crystal; space group; case; lab value; functional; remark; calculated band gap [eV]
Ti₄Ru₂NiAl₉; P4mm; -; -; HISS; -; 0.0
BaSe (barium selenide); P6₃mc; -; BaSe (Fm-3m): band gap = 3.7 eV; DFT-HSE06; -; 3.1
Ag₄CuAuBi₂Te₈; I4̄m2; lattice fixed to that of Ag₄CuAuV₂Te₈; -; DFT-HSE06; -; 0.0
NbW₃Se₇Te; P3m1; ε_[11̄00] = +3%, uniaxial; -; HSE06+D3(BJ); -; 0.0
CsCl-type rhodium aluminide; -; under biaxial strain of -2% in the (110) plane; -; HSEsol; -; 0.0
Si₂CP₄; Aea2; -; -; DFT-r2SCAN; -; 0.2
CdPbO₃; R3̄; lattice fixed to that of CdSnO₃; -; DFT-r2SCAN; -; 0.5
CeSF (cerium fluorosulfide); P4/nmm; -; optical gap = 2.3 eV (tetragonal, PbFCl type, diffuse reflectance); DFT-r2SCAN; -; 0.0
Hf3Cr2In3; Immm; spins ferromagnetic; -; DFT-HSE06; -; 0.0
HfTaNbWSi2; Ama2; -; -; DFT-HSE06; -; 0.0
Sn5Se4Te; I4/mmm; on the lattice of Pb5Se4Te; unstrained SnSe0.8Te0.2 (alloy, Pnma): optical gap = 0.6 eV (298 K, Te content approximately 20%, near solubility limit); DFT-HSE06; doubtful: the gap is so narrow that the bands may be crossed or inverted; 0.0
keatite (silica); P4₃2₁2; shear strain of +3.6% between the [001] and [110] directions; unstrained SiO2 (phase not stated): band gap = 8.8 eV (approximate value); DD-r2SCANH; -; 10.2
UPt; Cmcm; -; UPt (phase not stated): band gap = 0 eV (a metal, no gap); WC; -; 0.0
Eu₂MgZnAl₆; C222; under biaxial strain of -1.5% in the (100) plane; -; DFT-HSE06; -; 0.0
RuCo₃Ni₂; Amm2; -; -; DFT-r2SCAN; -; 0.0
rutile tin dioxide; P4₂/mnm; under biaxial strain of -1.5% in the (100) plane; unstrained SnO2 (P42/mnm): band gap = 3.54 eV; B3LYP; -; 3.4